| Crystal | Symmetry | System | Functional | Remark | Substitutional energy [eV] |
|---|---|---|---|---|---|
| BaAg2Sn2 | I4/mmm | Rb substituting for Ba, 1 in 5 | PET-MAD-S 1.6 (machine-learned potential) | - | 1.91 |
| Ba2PdZn4Ge3 | C222 | Cu substituting for Zn (site 3 of 3), 1 in 12 | DFT (r2SCAN) | - | 0.38 |
| orthorhombic CaTi2O4 | Cmcm | titanium-site lead, 1 out of 12 | r2SCAN+SOC | doubtful: it includes the strain energy of another functional's geometry | 6.10 |
| trigonal cadmium oxide | P3m1 | cadmium-site zinc (site 2 of 6), 1 out of 24 | hybrid DFT (HSE06) | doubtful: it includes the strain energy of another functional's geometry | -0.82 |
| CuAu-ordered copper indium sulfide | P-4m2 | sulfur-site bismuth, 1 out of 16 | DFT (r2SCAN) | - | 2.42 |
| monoclinic indium niobate | - | niobium-site germanium, 1 out of 4 | OFR2 | doubtful: it includes the strain energy of another functional's geometry | 6.28 |
| monoclinic BeZnTe2 | Cm | zinc-site aluminum (site 2 of 2), 1 out of 8 | r2SCAN+rVV10 | - | 1.69 |
| tetragonal Mg2MnIr5B2 | P4/mbm | iridium-site palladium (4-fold site), 1 out of 20 | DFT (r2SCAN) | not the ground state | 0.36 |
| monoclinic GaAlBAs3 | Pm | arsenic-site sulfur (site 6 of 6), 1 out of 24 | DFT (LDA) | doubtful: it includes the strain energy of another functional's geometry | 0.34 |
| orthorhombic Nb8AsP7 | Amm2 | phosphorus-site bismuth (site 3 of 5), 1 out of 14 | MACE-MPA-0 (machine-learned potential) | - | 3.40 |
| tetragonal manganese gallium selenide | I-4 | manganese-site aluminum, 1 out of 5 | DFT (r2SCAN) | - | 0.93 |
| monoclinic In7NP6 | Cm | indium-site germanium (site 3 of 7), 1 out of 21 | r2SCAN+SOC | doubtful: it includes the strain energy of another functional's geometry | 1.10 |
| cubic Ti3In | Pm-3m | indium-site germanium, 1 out of 8 | hybrid DFT (HSE06) | - | -1.05 |
| pyrochlore La2Ir2O7 | - | oxygen-site fluorine (next to 4 La), 1 out of 28 | hybrid DFT (HSE06) | - | -0.76 |
| D019 WIr3 | - | tungsten-site cobalt, 1 out of 6 | DFT (r2SCAN) | - | 1.28 |
| monoclinic Pt2S2SeTe | P21/m | sulfur-site chlorine (site 1 of 2), 1 out of 8 | rev-vdW-DF2 | - | 0.30 |
| orthorhombic Ti6Ru5Ir | Immm | titanium-site manganese (next to 2 Ir and 6 Ru), 1 out of 12 | PET-OMat-S (machine-learned potential) | - | 1.24 |
| orthorhombic HgZn3SeTe3 | Amm2 | zinc-site indium (next to 1 Se and 3 Te), 1 out of 12 | SG4 | doubtful: it includes the strain energy of another functional's geometry | 0.81 |
| MoSi2-type Au2Al | - | aluminum-site cadmium, 1 out of 16 | AM05 | doubtful: it includes the strain energy of another functional's geometry | 0.87 |
| Cd5ZnSe5Te | Pmm2 | Tl substituting for Cd (site 5 of 5), 1 in 10 | r2SCAN+D3(BJ)-ATM | doubtful: it includes the strain energy of another functional's geometry | 1.39 |
| Sr3GeO | Pnma | Se substituting for O, 1 in 8 | r2SCAN+D3(BJ)-ATM | - | 3.21 |
| rhombohedral copper(I) nitrate | R-3c | copper-site cadmium, 1 out of 8 | hybrid DFT (HSE06) | doubtful: it includes the strain energy of another functional's geometry | -0.09 |
| CuAlSe2 | P42/m | Zn substituting for Cu, 1 in 8 | DFT (LDA) | doubtful: it includes the strain energy of another functional's geometry | 1.02 |
| monoclinic MgCd2Zn3O6 | Pm | cadmium-site indium (site 1 of 2), 1 out of 4 | DFT (PBEsol) | - | -0.83 |